Computed values

## AuGa2 (space group Fm-3m)
DFT-r2SCAN results
E<sub>f</sub>: -0.2 eV atom⁻¹

## orthorhombic NiGeS (space group Pca2<sub>1</sub>)
r2SCAN+rVV10 results
E<sub>f</sub>: -0.4 eV atom⁻¹

## defect chalcopyrite cadmium gallium selenide
DFT-r2SCAN results
E<sub>f</sub>: -0.8 eV atom⁻¹

## tetragonal As<sub>2</sub>O<sub>3</sub> (arsenic(III) oxide) (space group P4<sub>2</sub>/nmc)
r2SCAN+D4 results
E<sub>f</sub>: -1.2 eV atom⁻¹
experiment: As2O3 (phase not stated): formation enthalpy -656.8 kJ/mol, or -1.361 eV/atom

## rhombohedral Cu<sub>3</sub>VTeS<sub>3</sub> (space group R3m)
DFT-r2SCAN results
E<sub>f</sub>: -0.6 eV atom⁻¹

## Np2MgIr3 (space group P63/mmc)
DFT-r2SCAN results
E<sub>f</sub>: -0.7 eV atom⁻¹

## trigonal K<sub>3</sub>LiBe<sub>2</sub>F<sub>8</sub> (space group P-3m1)
DFT-r2SCAN results
E<sub>f</sub>: -3.3 eV atom⁻¹

## NaBH4 (space group P63mc)
DFT-PBE results
E<sub>f</sub>: -0.3 eV atom⁻¹
experiment: NaBH4 (Fm-3m): formation enthalpy -183 kJ/mol (298 K)

## monoclinic U<sub>4</sub>C<sub>3</sub>As<sub>2</sub> (space group C2/m)
DFT-r2SCAN results
E<sub>f</sub>: -0.6 eV atom⁻¹

## orthorhombic RbNaFeO<sub>3</sub> (space group Cmcm)
r2SCAN+U results
E<sub>f</sub>: -1.6 eV atom⁻¹

## tetragonal Na<sub>3</sub>AgCdOF<sub>4</sub> (space group P4mm)
DFT-r2SCAN results
E<sub>f</sub>: -2.2 eV atom⁻¹

## Co2AlSi2 (space group P3m1)
DFT-r2SCAN results
E<sub>f</sub>: -0.5 eV atom⁻¹

## monoclinic ZrNb<sub>5</sub>Ru<sub>4</sub> (space group P2/m), spin polarization neglected
DFT-r2SCAN results
E<sub>f</sub>: -0.3 eV atom⁻¹

## tetragonal Li<sub>2</sub>CaGeO<sub>4</sub> (lithium calcium germanate) (space group I-42m)
DFT-PBE results
E<sub>f</sub>: -2.2 eV atom⁻¹

## orthorhombic MnAuZn (space group Pnma)
DFT-r2SCAN results
E<sub>f</sub>: -0.2 eV atom⁻¹

## hexagonal CuSb (space group P6<sub>3</sub>/mmc)
r2SCAN+rVV10 results
E<sub>f</sub>: 0.0 eV atom⁻¹